First-principles data

When intermetallic LaAu$_2$ZnAl$_2$ (P$\bar{3}$m1, #164) (on the lattice of LaAu2ZnGa2) is calculated with GGA-PBEsol, the ab-plane electron-phonon resistivity at 300 K is 28.86 micro-ohm cm, the c-axis electron-phonon resistivity at 300 K is 80.75 micro-ohm cm, the electron-phonon interaction constant lambda is 0.934 and the electron mean free path at 300 K is 4.194 nm.